Relaxed structures from a DFT study of interstitial O near the interface of amorphous HfO2 on amorphous InGa3Zn2O8

They can include metastable forms and reference structures, such as a clean host or a free molecule. Learned potentials proposed many of the starting structures, and made any amorphous part.

A periodic cell (Ga30Hf40In10O161Zn20), relaxed in r2SCAN:
261
Lattice="11 0 0 0 11 0 0 0 25.96" pbc="T T T"
O 6.298 8.372 0.029
Ga 0.87 4.852 0.189
O 0.628 1.326 0.364
Ga 1.817 9.337 0.545
O 4.518 5.738 0.724
O 4.279 10.987 0.659
O 0.589 7.992 0.789
O 3.461 8.452 0.909
Zn 4.759 1.891 0.974
O 10.266 5.82 0.957
In 9.735 2.433 1.088
O 7.678 9.963 1.352
Zn 7.269 0.86 1.728
O 1.831 5.487 1.69
O 7.181 5.854 1.703
Zn 7.077 7.954 1.806
In 9.773 9.82 1.84
O 1.023 10.343 1.925
Ga 1.394 1.278 2.119
O 6.205 2.615 2.136
Zn 5.706 4.571 2.075
Ga 4.498 9.764 2.088
O 3.148 2.016 2.169
Ga 0.507 6.76 2.273
O 9.044 7.779 2.325
O 0.58 3.015 2.382
O 9.335 0.862 2.477
O 8.885 3.709 2.547
Ga 8.896 5.593 2.52
In 3.463 6.758 2.452
Zn 2.63 3.827 2.697
O 5.223 8.067 2.864
O 5.757 0.051 2.989
O 1.702 7.845 3.161
O 4.237 4.895 3.371
O 3.332 10.156 3.467
Zn 7.546 2.854 3.621
O 10.585 5.784 3.564
Zn 4.046 1 3.694
Ga 1.496 9.652 3.731
Ga 0.165 4.056 3.884
O 10.298 9.634 3.99
O 1.165 0.739 4.056
O 8.162 6.044 4.271
In 10.075 0.792 4.508
In 9.058 7.936 4.485
Ga 6.736 10.631 4.467
O 1.897 4.256 4.562
Ga 5.435 7.867 4.715
O 7.096 8.866 4.683
O 8.005 0.958 4.935
O 3.463 6.889 4.875
O 10.228 2.958 5.026
O 6.591 3.55 5.085
Ga 3.463 5.04 5.16
O 3.678 1.96 5.256
Ga 7.207 5.179 5.534
O 1.616 9.311 5.595
O 5.884 6.419 5.717
O 5.859 0.207 5.981
In 1.904 1.222 6.008
Ga 2.748 8.01 6.13
Zn 5.055 2.887 6.159
O 4.567 8.673 6.348
O 10.806 0.311 6.549
O 9.727 7.885 6.452
Zn 0.005 9.301 6.679
Ga 7.434 1.08 6.766
Ga 10.442 3.386 6.797
O 4.068 4.511 6.835
Ga 4.737 10.355 7.13
O 1.057 2.641 7.293
O 10.526 5.132 7.294
O 7.93 5.181 7.255
O 3.029 0.003 7.389
Zn 5.653 7.215 7.414
O 9.08 2.298 7.55
O 6.295 2.306 7.558
Ga 9.111 6.601 7.617
O 2.025 7.418 7.712
O 8.297 10.727 7.779
Ga 9.908 0.612 8.191
O 7.394 7.628 8.246
Zn 0.919 5.868 8.279
In 7.686 3.591 8.644
O 5.768 10.39 8.638
O 0.379 9.803 8.655
Ga 4.197 4.656 8.768
O 4.536 6.635 8.874
Ga 7.438 9.401 8.882
Ga 2.185 10.317 8.886
Zn 1.776 2.646 9
Zn 5.429 1.546 9.179
O 3.765 2.864 9.156
O 10.182 6.893 9.208
Ga 2.845 7.375 9.455
O 6.011 4.606 9.577
O 2.362 5.446 9.589
O 3.455 9.164 9.557
O 1.948 0.769 9.942
O 9.879 0.987 10.015
O 7.166 2.029 10.042
Ga 10.714 8.677 10.017
In 6.316 6.626 10.185
O 8.932 9.301 10.153
O 8.85 4.163 10.417
O 6.402 8.809 10.507
O 1.332 7.807 10.599
O 1.102 3.13 10.727
Ga 9.535 5.876 10.678
Ga 4.848 9.896 10.668
O 4.819 0.721 10.794
Ga 8.278 0.908 10.992
Zn 0.477 0.455 11.091
In 3.272 1.986 11.235
O 8.125 6.846 11.224
Ga 1.81 4.783 11.388
Zn 7.158 3.466 11.476
O 3.498 4.018 11.708
O 10.968 5.33 11.667
Ga 7.931 8.781 11.729
O 5.004 6.703 11.813
O 0.11 9.596 11.822
In 10.217 3.157 11.987
O 7.625 10.656 12.166
O 4.441 9.394 12.377
O 8.27 2.1 12.47
Ga 4.67 5.097 12.522
Ga 1.116 8.032 12.504
O 10.9 1.29 12.732
O 2.095 6.331 12.842
O 2.706 0.931 12.93
O 6.218 4.189 12.893
Zn 5.625 8.072 13.117
O 1.216 3.699 13.309
O 10.54 7.389 13.393
O 7.535 8.213 13.443
Zn 10.394 10.405 13.4
Zn 3.393 10.231 13.658
O 9.645 4.23 13.763
Hf 0.236 5.512 13.853
Hf 7.354 0.821 14.026
Hf 1.407 1.895 14.104
O 2.046 8.639 14.09
O 4.341 5.312 14.38
O 5.646 2.071 14.634
Zn 8.81 7.248 14.55
O 8.925 10.691 14.559
Hf 3.135 6.957 14.732
O 4.888 8.007 14.924
Hf 5.831 4.07 14.963
O 0.572 10.905 15
O 6.033 10.644 15.178
O 8.333 2.089 15.334
O 1.678 5.633 15.36
O 2.86 2.364 15.502
O 7.438 5.056 15.515
O 0.048 2.322 15.622
O 10.101 5.887 15.62
O 3.296 10.585 15.567
Hf 9.251 3.925 15.789
Hf 9.847 0.73 16.085
Hf 4.587 1.048 16.072
O 7.86 7.708 16.271
Hf 6.163 8.84 16.271
Hf 1.508 9.573 16.263
O 2.659 7.728 16.61
O 10.988 8.062 16.652
O 8.136 10.187 16.823
O 5.438 3.963 16.926
Hf 1.822 3.042 17.143
O 0.002 4.117 17.116
Hf 0.714 6.183 17.066
O 5.428 7.168 17.424
O 10.654 10.391 17.444
O 5.896 1.204 17.621
O 8.479 4.268 17.664
Hf 6.939 5.728 17.667
Hf 9.283 8.496 17.67
O 9.47 1.734 17.886
O 3.516 1.994 17.908
O 2.431 10.095 17.922
O 2.222 4.87 18.016
O 5.353 9.617 18.024
O 8.155 10.228 18.296
Hf 3.738 8.138 18.422
O 1.072 1.81 18.496
Hf 5.3 2.955 18.721
O 8.297 6.924 18.665
Hf 10.039 3.601 18.894
O 10.759 5.817 18.894
O 1.668 7.579 18.997
Hf 9.979 0.311 19.244
Hf 2.659 0.588 19.312
O 6.07 4.895 19.291
Hf 6.371 0.078 19.375
O 10.144 8.579 19.526
O 3.846 6.529 19.654
O 6.904 2.182 19.764
Hf 1.769 5.668 19.911
O 4.619 0.964 20.028
O 3.313 9.439 20.122
O 0.791 10.821 20.138
O 8.853 4.524 20.233
O 0.711 3.927 20.3
O 9.896 2.047 20.409
O 4.247 3.484 20.406
Hf 9.466 6.505 20.43
O 8.3 10.989 20.402
Hf 1 8.82 20.528
O 6.145 9.772 21.003
O 2.361 1.679 21.13
Hf 4.76 5.371 21.111
Hf 7.626 3.268 21.299
O 0.398 6.831 21.257
O 8.084 7.705 21.325
Hf 0.54 2.314 21.527
O 2.665 5.622 21.717
O 6.642 4.914 21.926
Hf 4.381 9.066 21.878
Hf 8.128 9.641 21.888
Hf 4.208 2.053 22
O 5.316 7.195 22.018
O 10.296 9.513 21.959
O 2.278 8.461 22.174
O 9.136 5.692 22.432
O 6.233 2.146 22.495
O 4.205 10.994 22.527
O 8.712 2.816 22.943
O 4.243 3.997 22.881
Hf 7.249 6.673 22.931
O 0.46 3.499 23.123
Hf 1.63 6.771 23.073
O 0.445 0.947 23.222
O 7.233 8.681 23.547
O 8.697 10.759 23.569
Hf 10.697 10.163 23.778
Hf 9.642 4.408 23.89
O 3.165 1.74 24.03
O 0.305 8.195 23.966
O 4.291 8.939 24.029
Hf 7.109 2.183 24.404
O 3.111 6.369 24.391
O 0.317 5.792 24.515
O 5.807 5.957 24.455
Hf 3.916 10.876 24.555
O 6.071 0.3 24.685
Hf 1.261 2.202 24.656
O 8.511 6.495 24.706
Hf 4.144 4.482 24.769
O 1.909 10.279 24.942
O 8.022 3.903 25.073
Hf 7.498 9.959 25.192
Hf 4.647 7.455 25.35
O 5.421 2.995 25.386
Hf 10.188 7.354 25.409
O 10.671 3.5 25.529
O 2.331 3.838 25.467
O 9.615 9.4 25.561
Zn 7.197 5.469 25.807
O 8.197 1.266 25.903

A periodic cell (Ga30Hf40In10O161Zn20, charge +2), relaxed in r2SCAN:
261
Lattice="11 0 0 0 11 0 0 0 25.96" pbc="T T T"
O 6.322 8.344 0.011
Ga 0.85 4.835 0.216
O 0.606 1.309 0.373
Ga 1.807 9.32 0.556
O 4.514 5.717 0.739
O 4.279 10.977 0.672
O 0.529 8.018 0.824
O 3.455 8.438 0.917
Zn 4.739 1.886 0.981
O 10.251 5.813 0.982
In 9.713 2.413 1.099
O 7.641 9.943 1.339
Zn 7.235 0.83 1.719
O 1.829 5.488 1.699
O 7.179 5.845 1.702
Zn 7.081 7.937 1.78
In 9.785 9.801 1.82
O 1.042 10.345 1.934
Ga 1.393 1.279 2.117
Zn 5.707 4.558 2.085
Ga 4.497 9.755 2.096
O 3.146 2.018 2.179
O 6.207 2.595 2.151
Ga 0.515 6.756 2.286
O 8.997 7.788 2.318
O 0.573 3.018 2.388
O 9.307 0.826 2.465
Ga 8.895 5.572 2.526
In 3.47 6.751 2.467
O 8.864 3.69 2.559
Zn 2.632 3.828 2.71
O 5.241 8.064 2.854
O 5.773 0.051 2.994
O 1.714 7.845 3.164
O 4.248 4.884 3.385
O 3.352 10.152 3.487
O 10.58 5.789 3.575
Zn 4.052 1.002 3.698
Zn 7.545 2.821 3.651
Ga 1.506 9.652 3.729
Ga 0.174 4.061 3.896
O 10.303 9.618 3.973
O 1.167 0.74 4.052
O 8.156 6.037 4.269
In 10.08 0.779 4.493
In 9.054 7.932 4.486
Ga 6.745 10.634 4.484
O 1.906 4.265 4.573
Ga 5.45 7.862 4.709
O 7.1 8.871 4.703
O 8.012 0.978 4.921
O 3.482 6.898 4.87
O 10.236 2.951 5.024
O 6.616 3.523 5.138
Ga 3.476 5.049 5.173
O 3.682 1.958 5.263
Ga 7.216 5.175 5.546
O 1.632 9.33 5.595
O 5.884 6.407 5.712
O 5.878 0.243 5.991
In 1.9 1.21 6.003
Ga 2.767 8.027 6.118
Zn 5.047 2.888 6.177
O 4.588 8.686 6.346
O 9.742 7.886 6.444
O 10.801 0.309 6.535
Zn 0.017 9.301 6.669
Ga 7.462 1.131 6.755
Ga 10.446 3.383 6.792
O 4.07 4.512 6.852
Ga 4.748 10.373 7.116
O 1.052 2.62 7.301
O 10.543 5.126 7.295
O 7.944 5.19 7.266
O 3.045 0.018 7.387
Zn 5.67 7.222 7.402
O 9.067 2.306 7.543
O 6.293 2.321 7.596
Ga 9.14 6.6 7.609
O 2.051 7.419 7.698
O 8.297 10.754 7.764
Ga 9.921 0.616 8.181
O 7.41 7.642 8.228
Zn 0.956 5.86 8.254
O 0.407 9.813 8.639
In 7.707 3.615 8.668
O 5.765 10.424 8.65
Ga 4.216 4.668 8.784
Ga 7.473 9.414 8.843
O 4.571 6.654 8.88
Ga 2.205 10.327 8.88
Zn 1.797 2.642 8.989
Zn 5.47 1.562 9.187
O 3.811 2.843 9.152
O 10.215 6.893 9.197
Ga 2.872 7.379 9.431
O 6.028 4.619 9.597
O 2.404 5.442 9.569
O 3.475 9.173 9.56
O 1.982 0.772 9.949
O 9.909 1.015 10.001
Ga 10.749 8.675 9.99
O 7.175 2.038 10.082
O 8.972 9.323 10.098
In 6.352 6.646 10.169
O 8.875 4.16 10.431
O 6.452 8.836 10.48
O 1.367 7.806 10.578
Ga 4.9 9.908 10.591
O 1.195 3.143 10.731
Ga 9.574 5.872 10.664
O 4.862 0.74 10.785
Ga 8.331 0.928 11.009
Zn 0.494 0.448 11.077
In 3.297 2.027 11.216
O 8.17 6.866 11.189
Ga 1.867 4.812 11.402
Zn 7.217 3.482 11.537
O 3.579 4.062 11.674
O 10.996 5.324 11.663
Ga 7.999 8.812 11.666
O 5.061 6.755 11.831
O 0.12 9.593 11.795
In 10.289 3.166 12.005
O 7.756 10.662 12.205
O 4.571 9.485 12.364
O 8.337 2.115 12.484
Ga 4.726 5.134 12.532
Ga 1.165 8.042 12.472
O 10.983 1.31 12.73
O 2.123 6.323 12.819
O 2.846 0.947 12.92
O 6.261 4.218 12.938
Zn 5.684 8.112 13.111
O 1.269 3.712 13.291
O 10.607 7.415 13.392
O 7.584 8.213 13.359
Zn 10.442 10.419 13.399
Zn 3.425 10.231 13.636
O 9.701 4.227 13.79
Hf 0.268 5.517 13.856
O 2.15 8.644 14.007
Hf 7.476 0.805 14.102
Hf 1.541 1.906 14.088
O 4.35 5.314 14.382
Zn 8.958 7.466 14.528
O 5.774 2.06 14.665
Hf 3.164 6.966 14.727
O 9.024 10.659 14.671
O 4.927 8.007 14.897
O 0.702 10.909 14.879
Hf 5.809 4.059 14.994
O 8.501 2.111 15.33
O 1.699 5.63 15.349
O 6.178 10.627 15.281
O 3.017 2.445 15.452
O 3.365 10.604 15.543
O 7.404 5.056 15.582
O 10.111 5.954 15.628
O 0.333 2.308 15.704
Hf 9.21 4.034 15.807
Hf 10.048 0.787 16.078
Hf 4.632 1.065 16.07
O 7.974 7.927 16.146
Hf 6.168 8.809 16.347
Hf 1.57 9.627 16.281
O 2.675 7.714 16.605
O 0.031 8.121 16.68
O 5.458 3.922 16.99
Hf 1.857 3.088 17.098
O 10.986 4.151 17.119
Hf 0.761 6.223 17.061
O 5.485 7.096 17.42
O 0.128 10.659 17.373
O 8.853 10.239 17.509
O 5.907 1.155 17.639
O 8.46 4.188 17.706
O 3.535 1.966 17.846
Hf 6.857 5.563 17.768
Hf 9.296 8.225 17.75
O 9.57 1.712 17.878
O 7.5 9.781 17.869
O 2.587 10.071 17.938
O 2.2 4.904 18.022
O 5.209 9.531 18.086
Hf 3.709 8.103 18.459
O 1.149 1.98 18.578
O 8.211 6.803 18.734
Hf 5.277 2.856 18.788
O 10.694 5.963 18.843
Hf 10.064 3.475 18.869
O 1.666 7.581 19.016
Hf 10.09 0.172 19.179
Hf 2.663 0.624 19.288
Hf 6.368 10.98 19.337
O 6.071 4.764 19.397
O 10.193 8.837 19.439
O 3.831 6.443 19.668
O 6.889 2.084 19.816
Hf 1.739 5.674 19.925
O 4.591 0.933 20.011
O 0.889 10.813 20.129
O 8.305 10.79 20.139
O 3.298 9.334 20.18
O 0.613 3.985 20.329
O 8.873 4.396 20.254
O 9.94 1.896 20.397
O 4.209 3.437 20.441
Hf 9.447 6.338 20.489
Hf 1.036 8.829 20.564
O 6.151 9.764 21.035
O 2.345 1.685 21.155
Hf 4.711 5.324 21.173
Hf 7.567 3.238 21.318
O 0.362 6.839 21.254
O 8.143 7.665 21.323
Hf 0.524 2.305 21.526
O 2.622 5.605 21.739
Hf 8.149 9.618 21.812
Hf 4.383 9.043 21.905
O 10.327 9.533 21.928
Hf 4.169 2.021 22.035
O 6.617 4.896 21.962
O 5.308 7.169 22.024
O 2.26 8.446 22.243
O 6.191 2.133 22.53
O 9.112 5.629 22.453
O 4.179 10.972 22.543
O 4.206 3.986 22.907
Hf 7.232 6.662 22.937
O 8.667 2.791 22.959
O 0.422 3.481 23.146
Hf 1.596 6.756 23.101
O 0.437 0.938 23.228
O 7.235 8.672 23.505
O 8.684 10.739 23.514
Hf 10.685 10.153 23.766
Hf 9.623 4.359 23.919
O 0.252 8.173 23.967
O 3.151 1.725 24.055
O 4.3 8.922 24.053
Hf 7.073 2.164 24.417
O 3.091 6.362 24.415
O 0.294 5.778 24.548
O 5.791 5.941 24.464
Hf 3.893 10.856 24.57
O 6.053 0.284 24.684
Hf 1.241 2.189 24.665
O 8.486 6.472 24.711
Hf 4.116 4.469 24.8
O 1.894 10.251 24.949
O 8.02 3.854 25.13
Hf 7.491 9.943 25.141
O 5.401 2.986 25.406
Hf 10.154 7.338 25.422
Hf 4.633 7.435 25.361
O 2.31 3.822 25.49
O 10.657 3.482 25.555
O 9.585 9.4 25.554
Zn 7.176 5.436 25.806
O 8.168 1.212 25.916

A periodic cell (Ga30Hf40In10O161Zn20), relaxed in r2SCAN:
261
Lattice="11 0 0 0 11 0 0 0 25.96" pbc="T T T"
O 6.256 8.406 0.027
Ga 0.858 4.858 0.184
O 0.627 1.342 0.393
Ga 1.802 9.371 0.556
O 4.505 5.751 0.745
O 4.269 10.997 0.669
O 0.507 8.079 0.826
O 10.26 5.843 0.949
O 3.434 8.464 0.921
Zn 4.763 1.897 0.987
In 9.742 2.443 1.104
O 7.687 9.974 1.326
Zn 7.279 0.865 1.714
O 1.821 5.516 1.675
O 7.171 5.866 1.712
Zn 7.069 7.975 1.792
In 9.783 9.818 1.826
O 1.042 10.375 1.949
Ga 1.406 1.298 2.141
O 6.212 2.626 2.142
Zn 5.699 4.581 2.075
Ga 4.494 9.776 2.096
O 3.157 2.036 2.186
Ga 0.501 6.784 2.265
O 9.019 7.791 2.336
O 0.589 3.038 2.396
O 9.339 0.862 2.477
Ga 8.889 5.616 2.526
In 3.461 6.769 2.47
O 8.891 3.729 2.554
Zn 2.624 3.85 2.702
O 5.224 8.081 2.868
O 5.768 0.061 2.987
O 1.705 7.856 3.162
O 4.237 4.902 3.382
O 3.343 10.17 3.489
Zn 7.546 2.876 3.622
O 10.585 5.809 3.56
Zn 4.061 1.017 3.706
Ga 1.504 9.662 3.739
Ga 0.162 4.082 3.894
O 10.312 9.642 3.986
O 1.175 0.76 4.074
O 8.169 6.053 4.287
In 10.088 0.801 4.508
In 9.063 7.95 4.491
Ga 6.748 10.647 4.468
O 1.895 4.283 4.572
Ga 5.449 7.874 4.719
O 7.102 8.882 4.694
O 8.024 0.968 4.94
O 3.474 6.899 4.883
O 10.234 2.974 5.033
O 6.608 3.554 5.107
Ga 3.47 5.047 5.173
O 3.692 1.979 5.269
Ga 7.221 5.187 5.553
O 1.627 9.32 5.603
O 5.897 6.429 5.728
O 5.875 0.236 5.98
In 1.918 1.232 6.019
Ga 2.764 8.024 6.137
Zn 5.071 2.896 6.182
O 4.583 8.685 6.351
O 9.742 7.901 6.456
O 10.821 0.326 6.56
Zn 0.017 9.319 6.688
Ga 7.46 1.099 6.767
Ga 10.459 3.4 6.802
O 4.082 4.524 6.85
Ga 4.757 10.37 7.122
O 1.075 2.655 7.299
O 10.552 5.148 7.296
O 7.953 5.189 7.273
O 3.05 0.011 7.395
Zn 5.673 7.232 7.424
O 6.325 2.318 7.579
O 9.103 2.315 7.568
Ga 9.138 6.612 7.621
O 2.054 7.428 7.724
O 8.323 10.749 7.786
Ga 9.934 0.634 8.209
O 7.419 7.643 8.246
Zn 0.949 5.874 8.285
O 5.793 10.396 8.626
In 7.711 3.601 8.671
O 0.414 9.813 8.663
Ga 4.224 4.662 8.785
O 4.568 6.65 8.894
Ga 7.469 9.416 8.872
Ga 2.216 10.326 8.897
Zn 1.792 2.651 9.005
Zn 5.492 1.523 9.185
O 3.792 2.862 9.152
O 10.224 6.907 9.206
Ga 2.871 7.384 9.464
O 6.034 4.615 9.594
O 2.389 5.463 9.606
O 3.486 9.172 9.575
O 1.979 0.775 9.958
O 9.928 0.999 10.037
Ga 10.746 8.689 10.02
O 7.213 2.029 10.081
O 8.975 9.323 10.144
In 6.348 6.642 10.197
O 8.889 4.168 10.434
O 6.455 8.843 10.505
O 1.362 7.848 10.618
O 1.119 3.143 10.723
Ga 9.578 5.881 10.674
Ga 4.885 9.888 10.677
O 4.874 0.712 10.801
Ga 8.34 0.925 11.036
Zn 0.517 0.452 11.125
In 3.335 1.995 11.203
O 8.171 6.859 11.196
Ga 1.844 4.776 11.41
Zn 7.221 3.461 11.522
O 3.554 4.027 11.687
O 0.011 5.365 11.675
Ga 7.985 8.796 11.711
O 5.074 6.705 11.856
O 0.126 9.626 11.89
In 10.261 3.175 12.009
O 7.776 10.666 12.251
O 4.521 9.38 12.392
O 8.346 2.115 12.514
Ga 4.737 5.082 12.519
Ga 1.159 8.063 12.515
O 10.96 1.301 12.777
O 2.775 0.934 12.902
O 6.267 4.172 12.933
O 2.139 6.356 12.864
Zn 5.693 8.067 13.195
O 1.286 3.745 13.252
O 10.609 7.425 13.419
O 7.599 8.228 13.401
Zn 10.399 10.452 13.482
Zn 3.483 10.253 13.638
O 9.684 4.279 13.77
Hf 0.271 5.54 13.868
Hf 7.464 0.803 14.123
Hf 1.51 1.955 14.061
O 2.114 8.645 14.106
O 4.356 5.253 14.38
Zn 8.913 7.397 14.542
O 5.757 2.049 14.665
Hf 3.195 6.899 14.724
O 9.011 10.71 14.782
Hf 5.852 4.05 15.002
O 4.906 7.967 14.97
O 0.641 10.963 15.104
O 6.159 10.636 15.283
O 8.46 2.136 15.384
O 2.99 2.455 15.432
O 1.695 5.579 15.396
O 0.186 2.494 15.538
O 3.369 10.596 15.541
O 7.423 5.077 15.572
O 10.132 5.968 15.629
Hf 9.261 4.051 15.814
Hf 4.627 1.056 16.078
Hf 1.617 9.482 16.12
Hf 10.017 0.918 16.152
O 7.941 7.867 16.165
Hf 6.169 8.864 16.436
O 2.672 7.625 16.603
O 0.021 8.172 16.682
Hf 1.864 3.151 17.016
O 5.442 3.938 16.974
O 0.006 4.177 17.124
Hf 0.731 6.276 17.094
O 5.474 7.186 17.527
O 10.036 10.395 17.51
O 5.931 1.214 17.601
O 1.093 1.209 17.695
O 8.486 4.29 17.701
Hf 9.137 8.505 17.726
Hf 6.885 5.647 17.766
O 9.554 1.864 17.938
O 3.491 1.977 17.869
O 7.486 9.688 17.916
O 2.302 9.931 17.895
O 2.237 4.904 18.031
O 4.971 9.703 17.975
Hf 3.662 8.122 18.433
O 8.242 6.858 18.695
O 1.045 2.243 18.783
Hf 5.272 2.878 18.776
Hf 10.072 3.682 18.932
O 10.765 5.813 18.921
O 1.638 7.547 19.007
Hf 2.683 0.494 19.249
Hf 6.351 10.925 19.208
Hf 9.953 0.38 19.286
O 6.056 4.805 19.374
O 10.117 8.492 19.545
O 3.829 6.52 19.709
O 6.894 2.118 19.787
Hf 1.778 5.661 19.939
O 4.599 0.931 19.953
O 3.228 9.476 20.125
O 0.76 10.847 20.054
O 8.272 10.822 20.154
O 8.848 4.547 20.284
O 4.193 3.456 20.429
O 0.713 3.952 20.395
O 9.846 2.074 20.491
Hf 9.455 6.525 20.453
Hf 0.955 8.82 20.517
O 6.102 9.741 20.942
O 2.361 1.576 21.118
Hf 4.74 5.344 21.165
Hf 7.605 3.252 21.282
O 0.394 6.837 21.279
O 8.056 7.705 21.342
Hf 0.56 2.279 21.534
O 2.652 5.616 21.762
Hf 8.049 9.639 21.832
Hf 4.347 9.053 21.882
O 10.266 9.553 21.901
Hf 4.195 2.019 21.99
O 6.634 4.912 21.964
O 5.284 7.186 22.038
O 2.257 8.469 22.163
O 6.215 2.144 22.503
O 9.128 5.734 22.503
O 4.235 10.976 22.531
O 8.693 2.8 22.938
O 4.229 3.978 22.897
Hf 7.218 6.681 22.961
O 0.476 3.466 23.135
Hf 1.615 6.784 23.082
O 0.426 0.939 23.233
O 7.14 8.725 23.495
O 8.646 10.761 23.505
Hf 10.641 10.167 23.742
Hf 9.663 4.361 23.854
O 0.282 8.217 23.949
O 3.16 1.726 24.016
O 4.249 8.933 24.03
Hf 7.096 2.214 24.407
O 3.081 6.369 24.419
O 0.295 5.801 24.513
O 5.775 5.965 24.473
Hf 3.917 10.875 24.563
O 6.064 0.324 24.706
Hf 1.266 2.181 24.675
Hf 4.13 4.488 24.778
O 8.424 6.665 24.761
O 8.014 3.966 25.025
O 1.909 10.309 24.956
Hf 7.477 9.956 25.163
O 5.413 3.015 25.405
Hf 10.168 7.368 25.398
Hf 4.614 7.461 25.367
O 10.663 3.503 25.53
O 2.32 3.828 25.476
O 9.589 9.434 25.518
Zn 7.197 5.503 25.812
O 8.203 1.317 25.896
